MnLi₂N₂ (P-3m1, #164) by DFT (r2SCAN) => calculated minimum vertical gap between the valence and conduction bands 1.44 eV